Calculated properties

## YSc3AlN5 (No. 44)
PBE results
computed band gap: 0.29 eV

## TiSi3C4 (No. 156), (11-20) slab, film thickness 7.8 Å
TPSS results
computed band gap: 0.84 eV